First-principles data

amorphous In-Ga-Zn oxide (In:Ga:Zn = 1:3:2), O atom (bonded to 1 In, 1 Ga and 1 Zn; 1.61 Å from the defect) at interstitial H (charge -1; as a hydroxyl; nearest metals Ga at 2.5 Å, Zn at 2.5 Å, Zn at 2.6 Å, Ga at 2.7 Å and In at 2.9 Å) by HSE06 on r²SCAN geometries (remark: such values missed their lab check; a learned potential made the glass; metals trap two of the electrons, and in HSE06 such forms are almost never as stable as charge +1; includes a lasting rearrangement of the glass) -> ¹⁷O quadrupole coupling constant (C_Q) 3.97 MHz
substitutional Ti on the Al sublattice at the Σ11 (113)[1-10] symmetric tilt boundary in L12 Al$_{3}$Sc, solute coverage 0.9 atoms/nm² by LDA + Landauer transport (remark: the same calculation in r2SCAN missed its lab check on pure metals' clean boundaries; the functionals differ widely on the added resistance; what a magnetic solute adds depends strongly on the functional; the functionals differ on the solute's moment; may not be converged; its magnetic state is unsure) -> spin-up RA product 3.43 fΩ m², spin-down resistance-area product 3.43 fΩ m²
zircon-type ZrSiO$_{4}$, H-Y pair (H$_\text{i}$–Y$_\text{Zr}$), charge -1, spin 1/2, about C1 symmetry, nucleus: H with 1 O at 0.98 Å and 1 Zr at 2.55 Å, part of the defect, 2.55 Å from the atom with the most spin by HSE06 (remark: this charge is never the stable one) -> eigenvalue of A(¹H) closest to zero 0.99 MHz, ¹H hyperfine parameter A$_{2}$ (principal values ordered by magnitude) 3.21 MHz, ¹H principal hyperfine coupling constant (largest in magnitude) 16.1 MHz
the gas-phase reaction LaCp2Ph → LaCp2 + Ph by a collision-limit estimate on r²SCAN-D4//PBE0-D3(BJ) (remark: not checked against measurements) -> log10 of an upper bound on the high-pressure rate constant in s⁻¹ at 200 °C -13.5, log10 of an upper bound on the high-pressure rate constant in s⁻¹ at 300 °C -7.7, log10 of an upper bound on the high-pressure rate constant in s⁻¹ at 400 °C -3.6